Computed values

- substrate-free ZrO₂ film with a thickness of 5 cation layers, cut parallel to the (111) plane of the polar Pca21 crystal, polarization axis c, +1.5% applied biaxial strain, adsorbate-free: r²SCAN+rVV10 (remark: not checked against measurements; includes the effect of the field from its faces' net charge) excess stress per face along the cell's 7.28 Å edge (positive if tensile) 2.25 N/m, excess stress per face perpendicular to the cell's 7.28 Å edge (positive if tensile) 1.05 N/m, magnitude of the shear excess stress per face along the cell's 7.28 Å edge 0.17 N/m